DFT results

surface reaction MoO2Br2_ads → MoOBr2_ads + O_ads on Mo(110) with 10.7 × 10¹⁴ cm⁻² of preadsorbed H, surface cell area 1.12 nm²
functional: RPBE//rev-vdW-DF2
remark: it may split as it lands; the layer rearranges into a higher form than its reference, and a lower one may exist
reaction barrier measured from the adsorbed reactant: 0.49 eV

dissociation of adsorbed EtCpH into adsorbed EtCp and H on Ru(0001), EtCpH: 1-ethylcyclopentadiene
functional: rev-vdW-DF2
remark: this method missed its lab check
reaction barrier measured from the adsorbed reactant: 0.26 eV
saddle-point energy with respect to the gaseous reactant: -2.20 eV

cleavage of hydrogen from surface-bound CH3C(C)CH3, with CH3C(C)CH2 and H both staying adsorbed, on Al3Ti(110) terminated by aluminum
functional: optB88-vdW//rev-vdW-DF2
remark: the same calculation in rev-vdW-DF2 missed its lab check
reaction barrier measured from the adsorbed reactant: 1.18 eV

surface step SiH3OC(CF3)(CHC(CF3)(O))* → SiH2OC(CF3)(CHC(CF3)(O))* + H* on the Ir(111) surface
functional: optB88-vdW//rev-vdW-DF2
remark: the same calculation in rev-vdW-DF2 missed its lab check; the path may rise further; it probably has a faster way to split; only an estimate, as no saddle converged
reaction barrier measured from the adsorbed reactant: 0.08 eV
saddle-point energy with respect to the gaseous reactant: -0.24 eV

surface reaction CH3C(C)CH_ads → CH3C(C)C_ads + H_ads on single-crystal Ni(111)
functional: r²SCAN+rVV10//rev-vdW-DF2
remark: the same calculation in rev-vdW-DF2 missed its lab check
reaction barrier measured from the adsorbed reactant: 0.79 eV

the reaction SiH2I* → SiHI* + H* on Ni/Si-terminated NiSi(111)
functional: RPBE//rev-vdW-DF2
reaction barrier measured from the adsorbed reactant: 0.66 eV

splitting of surface-bound Ta(NH2)Br2 into surface-bound TaBr2 and NH2 on the nitrogen-terminated (10-11) face of the epsilon phase of TaN
functional: rev-vdW-DF2
remark: this method missed its lab check
reaction barrier measured from the adsorbed reactant: 0.74 eV

decomposition of adsorbed Al(iPr-amd)I2 to adsorbed AlI2 and adsorbed N,N'-diisopropylacetamidinate on the CoAl(110) surface terminated by both aluminum and cobalt, iPr-amd: N,N'-diisopropylacetamidinate
functional: optB88-vdW//rev-vdW-DF2
remark: the same calculation in rev-vdW-DF2 missed its lab check; an adsorbate has partly split; only an estimate, as no saddle converged; further bonds break past the saddle
reaction barrier measured from the adsorbed reactant: 3.54 eV

surface reaction SiBr3(ads) → SiBr2(ads) + Br(ads) on C49-TiSi2(021) with Si termination (lattice parameters a < c < b)
functional: r²SCAN+rVV10//rev-vdW-DF2
remark: the same calculation in rev-vdW-DF2 missed its lab check; the saddle is mainly another motion than the bond's breaking
reaction barrier measured from the adsorbed reactant: 0.45 eV

the reaction CH3CCH2* → CH2CCH2* + H* on Al-terminated θ-CuAl2(001)
functional: optB88-vdW//rev-vdW-DF2
remark: the same calculation in rev-vdW-DF2 missed its lab check
reaction barrier measured from the adsorbed reactant: 1.52 eV

reaction Hhfac* → hfac* + H* on Rh(211), Hhfac: hexafluoroacetylacetone (enol), hfac: hexafluoroacetylacetonate
functional: r²SCAN+rVV10//rev-vdW-DF2
remark: the same calculation in rev-vdW-DF2 missed its lab check; the slab's lower magnetic state isn't used
reaction barrier measured from the adsorbed reactant: 0.97 eV
saddle-point energy with respect to the gaseous reactant: -1.80 eV

cleavage of hydrogen from surface-bound CH3NH, with CH2NH and H both staying adsorbed, on NiSi2(111) terminated by silicon
functional: rev-vdW-DF2
remark: this method missed its lab check
reaction barrier measured from the adsorbed reactant: 1.04 eV

Al(CH2CHCH2)(C2H5)* fragmentation step giving Al(CH2CHCH2)* + C2H5* on an IrAl(110) slab with an Al/Ir mixed termination
functional: rev-vdW-DF2
remark: this method missed its lab check
reaction barrier measured from the adsorbed reactant: 0.90 eV

AlH(CH3)2Br* dissociation to Al(CH3)2Br* + H* on the Al3Sc(111) surface exposing both Al and Sc
functional: rev-vdW-DF2
remark: this method missed its lab check; only an estimate, as no saddle converged; the top lies below the separated reactants or products
reaction barrier measured from the adsorbed reactant: -0.08 eV

elementary step PtCl(CO)* → Pt(CO)* + Cl* on the Si-terminated (011) surface of PtSi (axes b < a < c)
functional: optB88-vdW//rev-vdW-DF2
remark: the same calculation in rev-vdW-DF2 missed its lab check
reaction barrier measured from the adsorbed reactant: 0.05 eV

bond scission in SiI3N(CH3)2* yielding SiI2N(CH3)2* + I* on hexagonal MoSi2(10-11) terminated by Si atoms
functional: rev-vdW-DF2
remark: this method missed its lab check; the surface itself rearranges
reaction barrier measured from the adsorbed reactant: 0.20 eV
saddle-point energy with respect to the gaseous reactant: -0.66 eV